First-principles data

GeO2/Ge(001) interface with a nearby oxygen vacancy, 0.6 Å into the amorphous GeO2 from interface 1, total charge 0, reaction: among the atoms of Ge-Ge + NH3, a step that breaks N-H and forms Ge-H by HSE06 (remark: one path at one site in one model; an end point may not be fully relaxed; the path dips below its start; not checked against measurements) => initial-state energy, EIS, with the lone neutral site and NH3 in the gas phase as the energy zero -0.32 eV